First-principles data

With DFT (r2SCAN), we obtain for Li4Ba3Bi4 (Immm) a ρ of 6.27 g/cm³, a ΔE vs. competing phases of -5 meV per atom, a cohesive energy of 2.91 eV per atom and an electronic DOS g(E_F) of 0.13 per eV per atom.
With DFT (r2SCAN), we obtain for CeCoGe (P4/nmm) a ρ of 7.68 g/cm³, a ΔE vs. competing phases of 9 meV per atom, a cohesive energy of 4.78 eV per atom and an electronic DOS g(E_F) of 1.23 per eV per atom.
With DFT (r2SCAN), we obtain for Hf2N (P-3m1) a ρ of 13.28 g/cm³, a ΔE vs. competing phases of -2 meV per atom, a cohesive energy of 7.27 eV per atom and an electronic DOS g(E_F) of 0.72 per eV per atom.
With DFT (r2SCAN), we obtain for DyIrIn (P-62m) a ρ of 12.32 g/cm³, a ΔE vs. competing phases of -12 meV per atom and an electronic DOS g(E_F) of 0.60 per eV per atom.
Calculations on FeGeO3 clinopyroxene (C2/c) with r2SCAN+U yield a ρ of 5.11 g/cm³ and a ΔE vs. competing phases of 8 meV per atom.
With DFT (r2SCAN), we obtain for PbBiVO5 (C2/m) a ρ of 7.46 g/cm³, a ΔE vs. competing phases of 9 meV per atom and a cohesive energy of 4.93 eV per atom.
With hybrid DFT (HSE06), we obtain for Ba3Nb4O12 (Im-3m) a ρ of 6.18 g/cm³ and a ΔE vs. competing phases of 25 meV per atom.
With DFT (r2SCAN), we obtain for CuHg2InS4 (I-4) a ρ of 6.25 g/cm³, a ΔE vs. competing phases of 9 meV per atom and a cohesive energy of 2.81 eV per atom.